HSE06 on r2SCAN geometries gives a Zn atom (bonded to 5 O; 3.39 Å from the defect) at interstitial H (charge -1; as H on metal; nearest metals In at 1.8 Å, In at 2.8 Å, Ga at 3.0 Å, Zn at 3.2 Å and In at 3.3 Å) in amorphous InGaZnO4 of low density (5.24 g/cm³) (remark: such values missed their lab check; a learned potential made the glass; usually not the lowest form at this charge; includes a lasting rearrangement of the glass; the sign means little, as η is near 1) an electric quadrupole interaction constant C_Q(⁶⁷Zn) of -6.7 MHz.